[PBEsol] (1 0 3) HfFeGaH surface [P4/nmm, No. 129]: vacuum work function = 4.26 eV
[r²SCAN] Ba3InN3 [P4/nmm]: enthalpy of formation = -0.57 eV atom⁻¹
[r²SCAN+rVV10] SnSF2 [P-1]: enthalpy of formation = -1.87 eV atom⁻¹
[r²SCAN] Mn₃Ir₄Ge [R-3m, No. 166]: volume = 14.1 Å³/atom
[r²SCAN] GeMo₂N₄ [I-4m2, No. 119]: volume = 10.0 Å³/atom
[r²SCAN+rVV10] FeAlSb [F-43m, No. 216]: net spin moment = 0.00 μ_B/atom
[HSE06] CsLaFe₁₂O₂₀ [F23, No. 196]: site magnetic moment (max.) = 3.67 μ_B, saturation magnetisation μ_0M_s = 0.00 T, E(lowest non-FM order) − E(FM) = -297 meV per magnetic atom
[r²SCAN] Y₁₂Fe₂Ni₂GaPb [Immm, No. 71]: volume = 25.7 Å³/atom
[r²SCAN] (1 1 2) Mn₂Co₄SiAs surface [P4/mmm, No. 123]: vacuum work function = 4.53 eV
[r²SCAN+DMFT at 600 K with a fixed double counting] MnAl₂Ge₂ [P-3m1, No. 164], double counting: fixed, bands: r2scan, kelvin: 600: smaller of the magnetic-ion shares of the valence and conduction band edge states in DMFT, taken as 0 when no gap exists or a wide band sets it = 0.00 %, mean persistent Mn moment (DMFT) = 3.94 μ_B
[r²SCAN] Ba4Mn2ScSbO10F [I41md], (100) surface: surface energy per unit area = 1.19 J m⁻²
[r²SCAN] Sr₃Y₂P₄ [Immm, No. 71]: net spin moment = 0.00 μ_B/atom
[r²SCAN] MgVSiO₄ [Pnma, No. 62]: enthalpy of formation = -2.84 eV atom⁻¹
[the RPA on a reaction (on r²SCAN's orbitals)] Co3Ir [P63/mmc], reaction: uptake_S: energy released on reaction with solid S (RPA) = 0.86 eV per S atom
[r²SCAN] (02-21) Ba₂Mg₃ZnP₄ surface [P-3m1, No. 164]: ionization potential = 3.74 eV
[r²SCAN+U] GeV₂O₅ [Fddd, No. 70]: calculated minimum vertical gap between the valence and conduction bands = 1.54 eV
[r²SCAN] Sc₅PdH₄ [P4/mmm, No. 123] (remark: the magnetic order is undecided): site magnetic moment (max.) = 0.28 μ_B, saturation magnetisation μ_0M_s = 0.16 T, abs(P(E_F)) = 42 %, E(lowest non-FM order) − E(FM) = 2 meV per magnetic atom
[r²SCAN+rVV10] In₂TeSe₅ [P-1, No. 2]: enthalpy of formation = -0.40 eV atom⁻¹
[G₀W₀@r²SCAN] β-Li₃VO₄: calculated E_g,dir − E_g (G0W0, no excitonic effects) = 0.06 eV
[r²SCAN] Sc₄Ni₂In₃Si [P-62m, No. 189]: net spin moment = 0.00 μ_B/atom
[G₀W₀@r²SCAN] Mg₄Nb₂O₉ [P-3c1, No. 165]: calculated E_g,dir − E_g (G0W0, no excitonic effects) = 0.00 eV
[r²SCAN+rVV10] (5 1 -1) BaSr₃Ag₄Bi₄ surface [C2/m, No. 12]: vacuum work function = 3.49 eV
[r²SCAN] Sc2Be2C2S [R-3m]: enthalpy of formation = -0.98 eV atom⁻¹
[r²SCAN+rVV10] Ru₃Se₅F₂ [Pca2₁, No. 29]: volume = 16.7 Å³/atom
[r²SCAN] MgPdC [C2/m, No. 12]: crystal density = 5.78 g cm⁻³, E_hull (compound itself excluded from the hull) = 73 meV per atom, cohesive energy = 4.88 eV atom⁻¹, DOS at the Fermi level = 0.23 per eV per atom
[r²SCAN+U] LiYVO₄ [Pbcm, No. 57]: bulk modulus B = 130 GPa
[r²SCAN] CaMo3P [P-6m2]: volume = 19.0 Å³/atom
[r²SCAN] Ca₃CSe [R3c, No. 161]: volume = 24.4 Å³/atom
[HSE06] zincblende ZnO: calculated electronic band gap = 2.40 eV; vs measured: band gap = 3.27 eV (zinc blende)
[r²SCAN] WCu₃ [P-1, No. 2]: volume = 12.7 Å³/atom
[r²SCAN] YZrIrO₆ [Pca2₁, No. 29]: crystal density = 7.04 g cm⁻³, E_hull (compound itself excluded from the hull) = 45 meV per atom, cohesive energy = 6.40 eV atom⁻¹
[r²SCAN] KSr5Ti4TaVN12 [P4mm]: G = 54 GPa, modulus of elasticity = 141 GPa